## monoclinic ordered Zr0.5Ti0.5Si(100) surface (space group P21/m), 10.3-Å-thick slab
PET-OMAD-S (machine-learned potential) results
γ_surf: 1.89 J/m²

## NiAs-type CrSb (space group P63/mmc), (10-10) surface, 10.4 Å film
CHGNet 0.3.0 (machine-learned potential) results
γ_surf: 0.57 J/m²

## rhombohedral NaMoO2(11-20) surface (space group R-3m), 8.5-Å-thick slab
GGA-PBEsol results
γ_surf: 1.24 J/m²

## monoclinic ordered Hf0.5Ti0.5O2(001) surface (space group P2/c), 10.2-Å-thick slab
GGA-PBE results
γ_surf: 1.06 J/m²

## InGaAlP3 (space group P3m1), (11-20) surface, 4.0 Å film
GGA-PBE results
remark: doubtful: it includes the strain energy of another functional's geometry
γ_surf: 0.59 J/m²

## cubic boron monophosphide(110) surface, 11.2-Å-thick slab
GGA-PBEsol results
γ_surf: 2.19 J/m²

## α-quartz GeO2 (space group P3221), (10-11) surface, 10.5 Å film
WC results
remark: doubtful: it includes the strain energy of another functional's geometry
γ_surf: 1.23 J/m²

## rock-salt InN (space group Fm-3m), (110) surface, 10.0 Å film
DFT-LDA results
remark: doubtful: it includes the strain energy of another functional's geometry
γ_surf: 1.73 J/m²

## CdHgZnTe3 (space group Imm2), (010) surface, 4.6 Å film
MACE-MPA-0 (machine-learned potential) results
γ_surf: 0.12 J/m²

## cubic Pt (platinum) (space group Fm-3m), (001) face, 3.9-Å-thick slab
DFT-LDA results
γ_surf: 2.42 J/m²
lab value: Pt (Fm-3m): mean surface energy 2.28 J/m² (solid at melting point)

## zinc-blende AlAs (space group F-43m), (110) surface, 4.1 Å film
RPBE results
remark: doubtful: it includes the strain energy of another functional's geometry
γ_surf: 0.51 J/m²

## rhombohedral AgBiAsI(11-20) surface (space group R3m), 10.4-Å-thick slab
PET-OMat-S (machine-learned potential) results
remark: doubtful: the cells may differ in a second way, such as a distortion that only some of them made, so their differences needn't come from the stated change
γ_surf: 0.09 J/m²

## cubic Ba2YNbO6 (barium yttrium niobate) (space group Fm-3m), (110) face, 9.0-Å-thick slab
r²SCAN results
γ_surf: 1.44 J/m²

## trigonal SnO2 (tin(IV) oxide) (space group P3121), (0001) face, 6.3-Å-thick slab
r²SCAN results
remark: doubtful: it includes the strain energy of another functional's geometry
γ_surf: 1.01 J/m²

## pyrite-type platinum diantimonide(001) surface, 13.1-Å-thick slab
DFT-LDA results
remark: doubtful: it includes the strain energy of another functional's geometry
γ_surf: 0.93 J/m²

## orthorhombic TiTaAl4(010) surface (space group Amm2), 7.8-Å-thick slab
GGA-PBE results
remark: doubtful: it includes the strain energy of another functional's geometry
γ_surf: 1.84 J/m²

## FeB-type YPt (space group Pnma), (010) surface, 9.0 Å film
r²SCAN results
remark: doubtful: it includes the strain energy of another functional's geometry
γ_surf: 1.49 J/m²

## monoclinic TaVO5(010) surface (space group P21/m), 5.6-Å-thick slab
GGA-PBE results
γ_surf: 0.43 J/m²

## hexagonal close-packed osmium(10-10) surface, 14.2-Å-thick slab
r²SCAN results
remark: doubtful: it includes the strain energy of another functional's geometry
γ_surf: 3.75 J/m²

## monoclinic ordered In0.5Al0.25Ga0.25P(010) surface (space group Cm), 8.1-Å-thick slab
GGA-PBE results
γ_surf: 0.66 J/m²

## monoclinic NaOH (space group P21/m), (010) surface, 6.7 Å film
GGA-PBE results
remark: doubtful: it includes the strain energy of another functional's geometry
γ_surf: 0.43 J/m²

## Ti4CS (space group I-4m2), (100) surface, 8.9 Å film
GGA-PBEsol results
remark: doubtful: it includes the strain energy of another functional's geometry
γ_surf: 1.31 J/m²

## orthorhombic CoNiCu2(110) surface (space group Pmmm), 8.1-Å-thick slab
r²SCAN results
remark: doubtful: it includes the strain energy of another functional's geometry
γ_surf: 1.77 J/m²

## rhombohedral SnCSi6(11-20) surface (space group R3m), 7.5-Å-thick slab
GGA-PBEsol results
remark: doubtful: it includes the strain energy of another functional's geometry
γ_surf: 0.89 J/m²